Calculations on the MoP3TaW(11-20) surface (P3m1) (4.8 Å film) with r2SCAN meta-GGA (remark: doubtful: it includes the strain energy of another functional's geometry) yield a surface energy of 2.30 J/m^2.
Calculations on the B2 CsI(110) surface (9.6 Å film) with r2SCAN meta-GGA (remark: doubtful: it includes the strain energy of another functional's geometry) yield a surface energy of 0.13 J/m^2.
With DFT (PBEsol), we obtain for the (010) surface of LiSbSe2 (Cm) (11.4 Å film) (remark: doubtful: it includes the strain energy of another functional's geometry) a surface energy of 0.20 J/m^2.
With PW91, we obtain for the (001) surface plane of S phase (Al2CuMg) (3.6 Å film) (remark: doubtful: it includes the strain energy of another functional's geometry) a surface energy of 1.40 J/m^2.
Calculations on the (100) surface of CoNi2Si6 (Immm) (7.6 Å film) with r2SCAN+rVV10 yield a surface energy of 1.80 J/m^2.
With DFT (PBE), we obtain for the (010) surface of InSb (Pmmn) (6.0 Å film) a surface energy of 0.14 J/m^2.
With rigid-ion Morse (force field), we obtain for the MgO(001) surface (17.0 Å film) a surface energy of 1.11 J/m^2. In the lab, the (001) surface of MgO (Fm-3m) shows a surface energy of 1.2 J/m² (rock-salt, (001) face).
Calculations on the AsNb(110) surface (I4_1md) (6.1 Å film) with DFT (PBE) (remark: doubtful: it includes the strain energy of another functional's geometry) yield a surface energy of 1.83 J/m^2.